Simulation summary

[optB88-vdW//rev-vdW-DF2] SiClF2(ads) → SiClF(ads) + F(ads) on Si-terminated NbSi2(10-12) (remark: the same calculation in rev-vdW-DF2 missed its lab check): ETS − EIS, with the adsorbed reactant as initial state = 0.27 eV
[RPBE//rev-vdW-DF2] the reaction HF* → F* + H* on Co/Si-terminated CoSi(100): ETS − EIS, with the adsorbed reactant as initial state = 0.57 eV, TS energy vs. gas-phase reactant = 0.54 eV
[optB88-vdW//rev-vdW-DF2] reaction Ru(cymene)(chd)* → Ru(cyclo[C(CH(CH3)2)CHCHC(CH2)CHCH])(chd)* + H* on Ru(0001) precovered with 5.0 H per nm², 1.59 nm² cell, chd: 1,3-cyclohexadiene, cymene: p-cymene (remark: the same calculation in rev-vdW-DF2 missed its lab check on clean surfaces' barriers; the search may have missed a lower arrangement of the layer): ETS − EIS, with the adsorbed reactant as initial state = 0.42 eV, change in transition-state energy from the clean surface, with both energies relative to the gas = 0.09 eV
[r2SCAN+rVV10//rev-vdW-DF2] elementary step CH3C(O)O* + * → CH2C(O)O* + H* on Ir(211) (remark: the same calculation in rev-vdW-DF2 missed its lab check): ETS − EIS, with the adsorbed reactant as initial state = 1.32 eV
[RPBE//rev-vdW-DF2] elementary step CH3C(CH2)CH2* + * → CH3C(CH)CH2* + H* on Mo(321): ETS − EIS, with the adsorbed reactant as initial state = 1.05 eV
[r2SCAN+rVV10//rev-vdW-DF2] iodine transfer from adsorbed MoO2I to the Si-terminated (10-11) surface of hexagonal MoSi2 to form adsorbed MoO2 (remark: the same calculation in rev-vdW-DF2 missed its lab check; the barrier may be too low, as DFT didn't follow the whole path): ETS − EIS, with the adsorbed reactant as initial state = 0.73 eV
[r2SCAN+rVV10//rev-vdW-DF2] reaction Cu(hfac)2* → Cu(CF3C(O)CC(CF3)O)(hfac)* + H* on Al-terminated θ-CuAl2(001) precovered with 21.9 Cu per nm², 1.83 nm² cell, hfac: hexafluoroacetylacetonate (remark: the same calculation in rev-vdW-DF2 missed its lab check on clean surfaces' barriers; the surface itself rearranges; the layer rearranges into a lower form than its reference; it may split as it lands; counts from the reactant's rearranged layer; the layer is metastable): ETS − EIS, with the adsorbed reactant as initial state = 1.59 eV
[r2SCAN+rVV10//rev-vdW-DF2] reaction Ni(CH2CHCH2)(Cp)* → Ni(CH2CHCH)(Cp)* + H* on Ni-terminated δ-Ni2Si(100) (axes b < a < c) (remark: the same calculation in rev-vdW-DF2 missed its lab check): ETS − EIS, with the adsorbed reactant as initial state = 0.44 eV, TS energy vs. gas-phase reactant = -3.12 eV